Simulation summary

Compound & Space group & Case & Method & Remark & Defect pairing energy (negative when pairing is favourable) [eV] \\
\hline
Zr$_2$Ta$_2$Se$_7$S & Pm & near configuration & rVV10 & doubtful: the cell, or its vacuum, may be too small for this result & 0.011 \\
MgAl$_{11}$N$_8$As$_4$ & P3m1 & far configuration & OFR2 & doubtful: it includes the strain energy of another functional's geometry & -0.148 \\
Ta6SbAs8P3 & P1 & close pair & OFR2 & doubtful: it includes the strain energy of another functional's geometry & -0.046 \\
RuNi$_3$InSi$_7$ & Cmc2$_1$ & far configuration & PET-MAD-S 1.6 (machine-learned potential) & - & -0.171 \\
Zr$_2$ZnPd$_8$Ag & Cm & near configuration & DFT (PBEsol) & doubtful: the result may have an error that comes from the set-up or the analysis & -0.160 \\
Fr$_5$RbH$_2$Cl$_4$ & P3m1 & far configuration & MS0 & doubtful: it includes the strain energy of another functional's geometry & 0.022 \\
Zr$_8$Zn$_7$Cu & Fd-3m & far configuration & DFT (PBEsol) & doubtful & 0.018 \\
GaSn7Si6Ge10 & P1 & middle pair & SOGGA & doubtful: it includes the strain energy of another functional's geometry & 0.137 \\